## tetragonal ScZr₂Ru₃ (#123)
r2SCAN results
average QTAIM charge of Sc: 1.53 e
average QTAIM charge of Zr: 1.55 e
average QTAIM charge of Ru: -1.54 e

## monoclinic C₁₄H₁₃N₃O₃S (#4)
r2SCAN+rVV10 results
atomic volume: 9.6 Å³ per atom